DFT-r2SCAN gives Mg3Rh3In2 (#47) a lightness (L*) of 77, a CIE 1976 a* coordinate of 3, a yellowness (b*) of 10 and a CIELAB chroma C* of 11. DFT-r2SCAN predicts that ScSe (P63/mmc) has a lightness (L*) of 68, a CIE 1976 a* coordinate of -8, a yellowness (b*) of 17 and a CIELAB chroma C* of 19. DFT-r2SCAN predicts that PtAuSb4 (#14) has a lightness (L*) of 81, a CIE 1976 a* coordinate of 0.00, a yellowness (b*) of -2 and a CIELAB chroma C* of 2. DFT-r2SCAN predicts that Ca7Ag3N2 (Cmmm) has a lightness (L*) of 63, a CIE 1976 a* coordinate of -5, a yellowness (b*) of -7 and a CIELAB chroma C* of 8. r²SCAN+rVV10 predicts that PdPt4Te8 (#166) has a lightness (L*) of 78, a CIE 1976 a* coordinate of 1, a yellowness (b*) of 4 and a CIELAB chroma C* of 4. DFT-r2SCAN predicts that WFeNi2 (I-4m2) has a lightness (L*) of 81, a CIE 1976 a* coordinate of -2, a yellowness (b*) of -1 and a CIELAB chroma C* of 2. DFT-r2SCAN gives ScCoNiSi2 (#119) a lightness (L*) of 70, a CIE 1976 a* coordinate of 7, a yellowness (b*) of 0.00 and a CIELAB chroma C* of 7. DFT-r2SCAN predicts that Ca2Ni4GaSn3 (#115) has a lightness (L*) of 80, a CIE 1976 a* coordinate of 1, a yellowness (b*) of 14 and a CIELAB chroma C* of 14. DFT-r2SCAN predicts that Ca2InSi2 (P4/mbm) has a lightness (L*) of 74, a CIE 1976 a* coordinate of -4, a yellowness (b*) of -3 and a CIELAB chroma C* of 5. DFT-r2SCAN predicts that triiron silicide (Fe3Si) (#223) has a lightness (L*) of 82, a CIE 1976 a* coordinate of -1, a yellowness (b*) of -3 and a CIELAB chroma C* of 3. DFT-r2SCAN predicts that Cu2Au5Ga (I4/mmm) has a lightness (L*) of 84, a CIE 1976 a* coordinate of 3, a yellowness (b*) of 5 and a CIELAB chroma C* of 6. DFT-r2SCAN gives Ir2HfSn (#194) a lightness (L*) of 74, a CIE 1976 a* coordinate of -2, a yellowness (b*) of -3 and a CIELAB chroma C* of 3.